According to PBEsol, ZrPd8 [I4/mmm] (at 4 GPa) has a calculated energy band gap of 0.00 eV. At the HSE06 level, Rb3IrH6 [Fm-3m] (at 3 GPa) shows a calculated minimum direct energy gap of 4.824 eV and a 50th-percentile optical transition energy of 9.202 eV. At the PBEsol level, WCuRbO4 [I-4] ((001)-plane biaxial strain: -3%) shows a calculated energy band gap of 1.66 eV. At the RPA@PBEsol level, Pt7Nb [Fm-3m] (remark: doubtful: it includes the strain energy of another functional's geometry) shows a heat of formation of -0.32 eV/atom. According to PBEsol, ZnAs2 [I4_122] has a heat of formation of -0.06 eV/atom. In the lab, ZnAs2 (P21/c) shows a formation enthalpy of -7.6 kcal/mol (298 K). At the EV93 level, Ga6AlP6As [R3m] shows a harmonic mean of the directional hole effective masses of 0.296 m0. At the HSE06 level, C6H28N6S6Pb2 [P-1] shows a calculated energy band gap of 2.81 eV. According to PBEsol, In2Fe3 [R-3m] has an atomic volume of 15.2 Å3/atom. At the PET-OMat-S (machine-learned potential) level, Ti2CrIr2NiIn2 [P-4m2] shows a heat of formation of -0.34 eV/atom. At the PBEsol level, PtMnLaGe2 [I-4m2] ((001)-plane biaxial strain: -3%) shows an atomic volume of 18.1 Å3/atom. At the r2SCAN level, MgGeO3 [R-3] (R-3-ordered, unlike-pair fraction 62%) shows a total energy with respect to the R-3 configuration with 25% unlike-atom pairs of 169.3 meV atom⁻¹. According to r2SCAN, C16Co2F24Se8 [P-1] has a magnetic moment per atom of 0.04 μB per atom. At the PBEsol level, TiPbAs2O8 [P-3] shows a 50th-percentile optical transition energy of 6.210 eV and a harmonic mean of the directional hole effective masses of 2.736 m0. According to r2SCAN, NiCu4Al2 [I4mm] (remark: doubtful: the cells may differ in a second way, such as a distortion that only some of them made, so their differences needn't come from the stated change) has a density of states within about 0.2 eV of the Fermi energy of 0.370 states/eV per atom. At the HSE06 level, Al5CuFeLa [Imm2] (strained +4.5% in shear between [001] and [010]) shows a calculated energy band gap of 0.00 eV. At the PBEsol level, ZnMo2C [R-3m] shows a second-order elastic constant C13 of 152.9 GPa, a second-order elastic constant C33 of 269.5 GPa, a second-order elastic constant C44 of 62.17 GPa, a polycrystalline Poisson's ratio ν (Hill average) of 0.315, an aggregate compressional wave velocity VP of 5.874 km/s and an aggregate shear-wave velocity VS of 3.055 km/s. At the r2SCAN level, SrAu4As4 [I4/m] shows a mass density of 9.379 g/cm3, a mean distance to the closest neighbouring atom of 2.567 angstrom, an a-axis length of 9.096 angstrom, a c-axis lattice parameter of 5.029 angstrom and an average As-site bond length (4 nearest neighbors) of 2.578 angstrom. At the LDA level, Mo2ZrSe5Te [P3m1] (on the lattice of Hf2ZrSe5Te) shows a calculated energy band gap of 0.00 eV. At the vdW-DF-C09 level, In2Mn7O6 [C2/m] shows a density of states within about 0.4 eV of the Fermi energy of 0.562 states/eV per atom, a spin polarization near the Fermi level of 12.05 % and a largest local magnetic moment (spin contribution) of 4.048 μB. At the SevenNet-l3i5 (machine-learned potential) level, WRu4NiAl2 [R-3m] (remark: without LO-TO splitting) shows an ω_max(Γ) of 292 cm⁻¹. According to r2SCAN, TiTaCo4Ni2 [Pmm2] (remark: doubtful) has a density of states within about 0.2 eV of the Fermi energy of 0.427 states/eV per atom, a spin polarization near the Fermi level of -86.86 %, a largest local magnetic moment (spin contribution) of 1.175 μB and an orbital magnetic moment μL of the most magnetic species of 0.040 μB. According to PBEsol, In3AuAl3Ge2 [P-62m] (+2.4% biaxial strain in the (10-10) plane, other dimensions held) (remark: doubtful) has an E_strained − E_unstrained of 10.89 meV atom⁻¹. According to PBEsol+D3(BJ), Al2PAs [P1] (remark: doubtful: it includes the strain energy of another functional's geometry) has an energy relative to the ordered I-42d structure of 3.131 meV atom⁻¹. At the rev-vdW-DF2 level, 3R-NbS2 shows a density of states within about 0.2 eV of the Fermi energy of 0.935 states/eV per atom and a Fermi velocity averaged over the Fermi surface of 2.264 10⁵ m/s.